Calculated properties

formula & symmetry & method & result \\
\hline
InGeF$_5$ & C2/m, no. 12 & r2SCAN+rVV10 & valence-band density-of-states effective mass 4.3 m_e; hole effective density of states (Nv) at 300 K 2.2e+20 cm^-3; energy separation between the two highest valence bands 2.38 eV \\
C$_2$H$_8$CaO$_6$P$_2$ & C2/c, no. 15 & r2SCAN+rVV10 & valence-band density-of-states effective mass 6.0 m_e; hole effective density of states (Nv) at 300 K 3.7e+20 cm^-3; energy separation between the two highest valence bands 0.10 eV \\
VSe3 & P21/m & r2SCAN+rVV10 & valence-band density-of-states effective mass 2.6 m_e; hole effective density of states (Nv) at 300 K 1.1e+20 cm^-3; VB1–VB2 splitting in the spin channel of the VBM 0.07 eV \\
C$_{12}$H$_8$Cu$_2$N$_4$S$_3$ & P2/c, no. 13 & r2SCAN+rVV10 & valence-band density-of-states effective mass 5.9 m_e; hole effective density of states (Nv) at 300 K 3.6e+20 cm^-3; energy separation between the two highest valence bands 0.00 eV \\
NiS6F2 & C2/m & r2SCAN+rVV10 & valence-band density-of-states effective mass 3.1 m_e; hole effective density of states (Nv) at 300 K 1.3e+20 cm^-3; VB1–VB2 splitting in the spin channel of the VBM 0.06 eV \\
AgAuCl$_4$ & C2/c, no. 15 & r2SCAN+rVV10 & valence-band density-of-states effective mass 1.9 m_e; hole effective density of states (Nv) at 300 K 6.4e+19 cm^-3; energy separation between the two highest valence bands 0.12 eV \\
C$_{14}$H$_{10}$Cl$_4$Fe$_2$N$_8$ & P2$_1$/c, no. 14 & r2SCAN+rVV10 & valence-band density-of-states effective mass 9.7 m_e; hole effective density of states (Nv) at 300 K 7.6e+20 cm^-3; VB1–VB2 splitting in the spin channel of the VBM 0.00 eV \\
MgSb$_2$F$_{12}$ & C2, no. 5 & r2SCAN+rVV10 & valence-band density-of-states effective mass 17 m_e; hole effective density of states (Nv) at 300 K 1.8e+21 cm^-3; energy separation between the two highest valence bands 0.00 eV \\
C10H18N2O7Zn & P-1 & r2SCAN+rVV10 & valence-band density-of-states effective mass 8.9 m_e; hole effective density of states (Nv) at 300 K 6.6e+20 cm^-3; energy separation between the two highest valence bands 0.00 eV \\
C$_{12}$H$_{10}$O$_{12}$Pb$_3$ & C2/c, no. 15 & r2SCAN+rVV10 & valence-band density-of-states effective mass 14 m_e; hole effective density of states (Nv) at 300 K 1.3e+21 cm^-3; energy separation between the two highest valence bands 0.00 eV \\
C$_4$H$_{16}$Cd$_2$O$_{15}$S & C2/c, no. 15 & r2SCAN+rVV10 & valence-band density-of-states effective mass 13 m_e; hole effective density of states (Nv) at 300 K 1.2e+21 cm^-3; energy separation between the two highest valence bands 0.00 eV \\
Au$_2$SeBr$_3$ & P$\bar{1}$, no. 2 & r2SCAN+rVV10 & valence-band density-of-states effective mass 1.7 m_e; hole effective density of states (Nv) at 300 K 5.4e+19 cm^-3; energy separation between the two highest valence bands 0.07 eV \\
Cu$_3$(SeO$_3$)$_2$I$_2$ & C2/m, no. 12 & r2SCAN+rVV10 & valence-band density-of-states effective mass 2.6 m_e; hole effective density of states (Nv) at 300 K 1.1e+20 cm^-3; VB1–VB2 splitting in the spin channel of the VBM 0.02 eV \\
FeF$_3$ & C2/m, no. 12 & r2SCAN+U+rVV10 & valence-band density-of-states effective mass 19 m_e; hole effective density of states (Nv) at 300 K 2.1e+21 cm^-3; VB1–VB2 splitting in the spin channel of the VBM 0.01 eV \\
HoI$_2$Cl & C2/m, no. 12 & r2SCAN+rVV10 & valence-band density-of-states effective mass 1.2 m_e; hole effective density of states (Nv) at 300 K 3.3e+19 cm^-3; energy separation between the two highest valence bands 0.39 eV \\
NiCoCl$_4$ & P2/m, no. 10 & r2SCAN+U+rVV10 & valence-band density-of-states effective mass 5.9 m_e; hole effective density of states (Nv) at 300 K 3.6e+20 cm^-3; VB1–VB2 splitting in the spin channel of the VBM 0.01 eV \\